crystal & system & theory & remark & nuclear quadrupole coupling constant C_Q of ⁷¹Ga [MHz] & η$_Q$ \\
\hline
low-density a-InGaZnO$_4$ (ρ = 4.75 g/cm³) & Ga atom (bonded to 4 O at 1.81 to 1.94 Å) (the lower in coupling of 2 such), defect-free quenched configuration #1 & DFT-r2SCAN & such values missed their lab check; a learned potential made the glass; the sign means little, as η is near 1 & -21.7 & 0.96 \\